{"compound": "bilayer of GaSe-type GaInS2 (S-Ga-In-S from the bottom) on GaSe-type GaInS2 (S-In-Ga-S from the bottom) sliding from AbbA BccB to AbbA CaaC stacking", "system": "stacking written from the bottom layer up, anion sites capitalized", "method": "optB86b-vdW", "remark": "not checked against measurements; this method probably binds layers somewhat too strongly", "Eb [meV/Å²]": 18.99, "sliding energy barrier [meV per unit cell]": 17.39, "energy barrier per unit area for interlayer sliding [meV/Å²]": 1.448}
{"compound": "elementary step Ru(cyclo-CH₂CHCHCHCHCH)(C₆H₆)* → Ru(C₆H₆)* + cyclo-CH₂CHCHCHCHCH* on RuAl(110) (Al/Ru-terminated)", "method": "r²SCAN+rVV10//rev-vdW-DF2", "remark": "this method puts whole depositions too far uphill; an adsorbate's ring lies on the surface, and has nearly left its metal; the slab's lower magnetic state isn't used", "reaction energy with each species adsorbed separately [eV]": -0.89}
{"compound": "cubic Y2O3", "space_group": "Ia-3", "system": "F on O's site next to Si on Y's site, in its lowest form at each charge", "method": "HSE", "remark": "the supercell may bias an open shell's anisotropy; not checked against measurements", "lowest principal value of the force dipole tensor at defect charge q = -1, Fermi level at the top of the valence band (positive when it dilates the crystal) [eV]": -0.1, "elastic dipole tensor, middle principal component, q = -1, EF at VBM, positive if the defect expands the lattice [eV]": 6.7, "largest eigenvalue of the defect force-dipole tensor at charge -1, with the Fermi level at the valence band edge (positive when the defect expands the lattice) [eV]": 11.1}
{"compound": "amorphous In-Zn oxide (In:Zn = 1:1)", "system": "O atom (bonded to 1 In and 3 Zn; 3.63 Å from the defect) at interstitial H (charge -1; as a hydroxyl; nearest metals Zn at 2.5 Å, Zn at 2.6 Å, Zn at 2.7 Å, In at 2.9 Å and Zn at 3.2 Å)", "method": "r²SCAN", "remark": "not checked against measurements; a learned potential made the glass; it may ionize in a larger cell; metals trap two of the electrons, and in HSE06 such forms are almost never as stable as charge +1; without the cell's charged background, about 0.2 eV higher per unit of positive charge; with the core hole its sign may differ", "initial-state O 1s core-level shift (CLS) from the mean O binding energy in the defect-free film [eV]": -0.05, "O 1s binding energy shift in the initial-state approximation, relative to the same atom without the defect [eV]": -0.12}
{"compound": "bare β-Mo2N(001)", "system": "recoil ejection of N from the surface, outermost N atom with 5 N-Mo bonds to the surface, recoil along the outward surface normal, 1.44 nm² cell, 0 K", "method": "PBEsol on r²SCAN geometries", "remark": "not checked against measurements", "single-point removal energy of neutral N with no geometry optimization [eV]": 9.17}
{"compound": "monoclinic AuAl", "space_group": "P2₁/m, monoclinic", "system": "interstitial Cl atom, one Au displaced off-site, unit-cell angle β = 92°", "method": "r²SCAN", "remark": "not checked against measurements; a lower pair with a displaced host atom isn't counted; may depend on the cell's size", "defect formation energy relative to the lowest-energy Cl site at the Au-rich limit where a native defect becomes spontaneous [eV]": 1.05, "defect formation energy relative to the lowest-energy Cl site at the Al-rich limit where a native defect becomes spontaneous [eV]": 2.01, "ΔEf relative to the most stable Cl site (midpoint chemical potentials) [eV]": 1.53}
{"compound": "Ge-H bond oxidation by H₂O₂ in water (SiGe cluster model Ge(SiH₃)(OH)₂-H)", "system": "explicit solvation by 3 extra waters, 1 molar etchant, oxidation in more than one elementary step", "method": "ωB97M-V/C-PCM//B3LYP-D4", "remark": "this method missed its lab check", "ΔG of the reactant complex vs. separated reactants (25 °C) [kJ mol⁻¹]": 15.6, "Gibbs free energy change for forming the intermediate adduct from the separated reactants at 25 °C [kJ mol⁻¹]": 87.1, "TS2 free energy at 25 °C referenced to infinitely separated reactants (H-O bond making, Ge-H and O-O bond breaking) [kJ mol⁻¹]": 147.3, "Gibbs free energy of the product complex relative to the separated reactants at 25 °C [kJ mol⁻¹]": -368.7}
{"compound": "m-hafnium dioxide", "system": "interstitial W atom, total magnetic moment 1 μB for q = -1 and 0 μB for q = -2", "method": "HSE", "remark": "the carrier changes its orbital on the way; such barriers missed their lab check, and real ones can be far lower", "classical electron capture barrier at charge -1 from the configuration coordinate diagram [eV]": 0.05, "activation barrier for capture of an electron at charge -1, Marcus model [eV]": 0.02}